DFT results

compound  symmetry  case  theory  remark  result
short-circuited Ti/wz-GaN/Ti heterostructure with all layers (0001)-oriented  -  8 cation planes thick, hcp Ti strained to fit the film, single domain  spin-polarized r2SCAN+rVV10 on geometries relaxed without spin  the same calculation in r2SCAN+rVV10 missed its lab check; an electrode reconstructed; an interface reacted; carriers spilled into the film in r2SCAN+rVV10, so barriers and fields reflect a pinned band edge, not the interface; includes any change in the interface's bonding  change in electron Schottky barrier height on polarization reversal (P away from minus toward the electrode) -1.31 eV
tetragonal molybdenum disilicide  -  -  GGA-PBEsol  not checked against measurements  electron-phonon interaction constant lambda 0.0965; transport electron-phonon coupling constant λtr along a 0.0900; λtr,c 0.0935; logarithmically averaged phonon energy ħω_log 30.4 meV
Ti at the Ru(0001)/TiN(001) coincidence interface  -  1 solute per 1.01 nm², 16:11 surface unit cell match, twist angle 4.3°, TiN strain 3.1% and -0.2%  r²SCAN  not checked against measurements; an idealized interface, with no sites tried inside the TiN  ΔE_seg^s, bulk Ru substitutional site → TiN fracture surface (negative if segregation is favored) 3.08 eV
the gas-phase dissociative ionization e⁻ + CdCl2 → CdCl + Cl⁺ + 2 e⁻  -  -  PBE0-D3(BJ)//ωB97X-D3(BJ)  not checked against measurements  thermodynamic threshold (T = 0 K) 16.81 eV
an adlayer of CO on Mo/N-terminated β-Mo2N(001)  -  1.08 nm² cell  rev-vdW-DF2  not checked against measurements; the surface itself rearranges; a forced packing, past saturation  average E_ads at 16.7 adsorbates/nm², negative for exothermic adsorption -0.79 eV
gas-phase reaction Ru(MeCp)(dmpd) + NH3 → Ru(MeCp)(NH2) + Hdmpd  -  dmpd: 2,4-dimethylpentadienyl  transition-state theory on r2SCAN-D4//PBE0-D3(BJ)  not checked against measurements; the saddle lies below the separated products; the barrier from the reactants' complex may be much higher  log10 k_eff (s⁻¹) per molecule at 100 Pa co-reactant pressure and 200 °C -12.9; log10 k_eff (s⁻¹) per molecule at 100 Pa co-reactant pressure and 300 °C -8.9; log10 k_eff (s⁻¹) per molecule at 100 Pa co-reactant pressure and 400 °C -6.1
extra H atom at an interstitial site in a stack of monoclinic HfO2(010) between Mo(110) electrodes  -  interface 1, 3.2 Å on the electrode side, density per area 9.4×10¹³ cm⁻²  GGA-PBEsol  one site in one model; not checked against measurements  formation energy at the Fermi energy of the electrode, using the H2 molecule as the chemical potential reference 0.22 eV
Ru (0001), bare  -  reaction HfCpCl3 → Hf(C5H5)Cl2* + Cl* (HfCpCl3 = trichloro(cyclopentadienyl)hafnium) at a full inhibitor layer of acetylacetone (enol) (bound by Hacac → C5H7O2* + ½ H2; 2.5 per nm²), less one molecule per cell,, cell footprint 1.57 nm², gas pressure set to 10 Pa  transition-state theory on rev-vdW-DF2//r2SCAN+rVV10  not checked against measurements; an unconfirmed saddle; the inhibitors move aside, over an unknown barrier; the product can fall back, so it assumes a further step that takes 1 s; with estimated vibrations  log10 of the net rate per site in s⁻¹ at 150 °C, for this reaction in the absence of competing ones 3.9; log10 of the net rate per site in s⁻¹ at 250 °C, for this reaction in the absence of competing ones 0.6; log10 of the net rate per site in s⁻¹ at 350 °C, for this reaction in the absence of competing ones -1.8
a (001) superlattice of perovskite SrTiO3 and BaZrO3  -  2 and 2 cation planes in turn, stress-free, space group Pc, pseudocubic axes a ≤ b  r2SCAN+rVV10  this method missed its lab check; the cell is polar, so this may be a frozen ferroelectric's response; omits the quantum motion that keeps real SrTiO3 non-polar  wavenumber of the soft transverse optical phonon polarised along a 217 cm-1; soft-mode frequency (E ∥ b) 217 cm-1; soft-mode frequency (E ∥ c) 190 cm-1; soft-mode fraction of the ionic dielectric constant along a 0.07; soft-mode share of the b-axis lattice permittivity 0.07; soft-mode fraction of the ionic dielectric constant along c 0.32
Cl/Ge(100), coverage 12.5 Cl nm⁻², adsorbed on the clean p(2×2) buckled-dimer reconstruction  -  reaction 1/2 Cl2(g) → Cl(surface), 1.28 nm² surface cell  rev-vdW-DF2//r2SCAN+rVV10  r2SCAN+rVV10 missed its lab check on metals; a rebuilt layer, which a real surface needn't reach  mean reaction energy between zero coverage and this coverage -1.61 eV; mean energy of reaction for raising the coverage from 9.4 per nm² to this value -1.39 eV
perovskite BaTiO3 with 1 Ca for Ti and 1 O vacancy in 8 formula units  -  lowest arrangement found, stress-free, space group P1, pseudocubic axes a ≤ b ≤ c  PBEsol on r2SCAN+rVV10 geometries  this method missed its lab check; a lower form of the perovskite cell exists; functionals give different space groups  a-axis high-frequency permittivity ε∞ 5.49; electronic dielectric constant ε∞ along b 5.04; optical dielectric constant along the c axis 5.07
interfacial Zr at coincident Cu(111)/Ru(0001)  -  one solute per 0.72 nm² of interface, lattice-matched at 13:12 surface cells with a 16.1° twist, mismatch strain of -2.7% and -2.7% taken up by Ru  r²SCAN  not checked against measurements; an idealized interface, with no sites tried inside the Ru  E_seg,min (from a bulk Cu substitutional site, negative if bound) -1.18 eV
phosphosilicate glass (P/Si molar ratio 0.125, simulated as Si32P4O74)  -  reaction Si-O + H2 → Si-H + H-O of one molecule with one Si-O bond, transition state of the reaction at one 1.63 Å bond chosen for a low-energy saddle point, where the Si under attack has 4 O neighbours and the leaving O has 2 Si, its other bond lying at 127° to this one  r2SCAN+rVV10  the glass is a bond-switching model  imaginary vibrational frequency with the remaining glass atoms frozen 1118 cm-1; d(Si–O) between the attacked and leaving atoms 1.86 Å; Si–H distance (attacked atom to the molecule's attacking atom) 1.66 Å; d(H_attacking–H_transferred) 1.03 Å; interatomic distance between the departing O and the migrating H 1.21 Å
amorphous Ga-Zn-O with Ga:Zn = 1:1  -  O atom (bonded to 3 Ga; to 4 Ga without the defect; 3.62 Å from the defect) at interstitial H (charge -1; as a hydroxyl; nearest metals Ga at 2.3 Å, Zn at 2.5 Å, Zn at 2.8 Å, Zn at 2.9 Å and Zn at 3.0 Å)  r²SCAN  such values missed their lab check; a learned potential made the glass; metals trap two of the electrons, and in HSE06 such forms are almost never as stable as charge +1; includes a lasting rearrangement of the glass  NQCC C_Q for ¹⁷O 3.90 MHz; asymmetry parameter of the nuclear quadrupole interaction 0.89
bare Mo(110)  -  reaction SiMe2(nOct)(NMe2) → SiMe2(nOct)* + NMe2* (SiMe2(nOct)(NMe2) = (dimethylamino)dimethyl(octyl)silane), 1.54 nm² cell  rev-vdW-DF2//r2SCAN+rVV10  not checked against measurements  reaction energy before product desorption, relative to the separated reactants, with the surface annealed -2.35 eV
a-TiO2 with a surface OH coverage of 4.1 per nm²  -  reaction O-H* + TiCl4 → O-TiCl3* + HCl at a full inhibitor layer of butanethiol (bound by BuSH + OH* → C4H9S* + H2O; 2.7 per nm²), less one molecule per cell,, 1.46 nm² supercell  HSE06-D3(BJ)//r2SCAN+rVV10  not checked against measurements; a higher saddle may lie on the way; an unconfirmed saddle; one patch of a glass that a learned potential made  energy of the transition state with respect to the separated reactants -0.84 eV; activation barrier from the adsorbed state 0.93 eV; ΔETS, inhibited minus uninhibited surface, each at its best site 0.46 eV
tetragonal (P42/nmc) ZrO2 with Sm on 18.8% of the cation sites and compensating vacancies on 4.69% of the O sites  -  stress-free, one quasi-random Zr26Sm6O61 cell  GGA-PBEsol  the same calculation in r2SCAN+rVV10 missed its lab check; the polar phase is strongly distorted; the tetragonal cell is distorted, and is tetragonal only on average; nearer to cubic than to tetragonal  E − E_Pca2_1 -56.1 meV per formula unit
zinc-blende SiGe  F-43m  vacancy of Si next to interstitial H, an ordered alloy, charge +1, C3v symmetry, local vibrational mode: the 2nd highest of 2, a bend or wag of H across its bond to Ge, 2-fold degenerate  HSE06 at r2SCAN's lattice  the cell may be too small  harmonic wavenumber for a supercell of 64 lattice sites with single-k-point sampling 561 cm-1
wurtzite GaN with Gd on 8.33% of the cation sites  -  (0001) film at -2% biaxial strain, one quasi-random Ga44Gd4N48 cell  LDA  not checked against measurements  cell parameter a 3.145 Å; unit-cell dimension along the c axis 5.251 Å
the fourth transition state in the aqueous cleavage of the Si-O bond of SiF3-OSiH3 (a cluster model of SiO2) by HF with HCl  -  3 further explicit waters, etchant at 1 mol/L, its parts already together, associative path; at this point: Si-O breaks and H transfer  B3LYP-D4/C-PCM  -  Si–O_LG distance (LG: leaving group) 3.356 Å; imaginary frequency magnitude 56 cm-1
H at the asymmetric 61.9° grain boundary (1 -5 5)/(-7 -1 1) (Σ17) in fluorite CoSi2  -  lowest arrangement found, 3.96 solute atoms per nm²  LAK + Landauer transport  the same calculation in r2SCAN missed its lab check on pure metals' clean boundaries; may depend on the cell's size; may not be converged  additional specific resistance due to the solute -0.26 fΩ m²; specific resistance 2.83 fΩ m²; mean electron reflection probability for incidence from the (1 -5 5) grain 69.3 %; mean electron reflection probability for incidence from the (-7 -1 1) grain 68.8 %; Landauer conductance per unit area 0.2444 ×10¹⁵ S/m²
cyclo[C(CHCH)CCHCHCH]_ads → cyclo[C(CCH)CCHCHCH]_ads + H_ads at the rhodium (211) surface  -  -  rev-vdW-DF2  -  d(C–H) at the transition state for the bond being cleaved 1.56 Å; absolute value of the transition-state imaginary frequency, frozen slab 802 cm-1; net charge on the adsorbate at the saddle point (Bader partitioning) -0.68 e; zero-point energy correction to the forward activation energy -0.14 eV
W (110), bare  -  reaction Hhfac → C5HF6O2* + H* (by C-H scission; Hhfac = hexafluoroacetylacetone (enol)), cell footprint 1.13 nm², gas pressure set to 10 Pa  transition-state theory on rev-vdW-DF2//r2SCAN+rVV10  this method missed its lab check on sticking probabilities; assumes that the H is carried off; with estimated vibrations  log10 of the net rate per site in s⁻¹ at 150 °C, for this reaction in the absence of competing ones 1.0; log10 of the net rate per site in s⁻¹ at 250 °C, for this reaction in the absence of competing ones 3.4; log10 of the net rate per site in s⁻¹ at 350 °C, for this reaction in the absence of competing ones 4.1; log10 of the net rate per site in s⁻¹ at 450 °C, for this reaction in the absence of competing ones 4.1
ferroelectric Pca2_1 ZrO2(001) film sandwiched between Zr-terminated ZrN(111) electrodes under short-circuit conditions  -  monodomain film of 8 cation layers, rocksalt ZrN electrodes strained to the film lattice, sharp interfaces, P relative to cubic fluorite  RPBE on r2SCAN+rVV10 geometries  the same calculation in HSE06 missed its lab check; the electrode is strained by up to 6.2%; a band edge is near the Fermi level in r2SCAN+rVV10, so carriers may spill into the film  electron barrier height for polarization directed away from the interface 0.57 eV; n-type SBH (polarization into the interface) 0.26 eV; hole Schottky barrier height with polarization pointing away from the interface 3.37 eV; hole barrier Φh at the interface with positive bound polarization charge 3.69 eV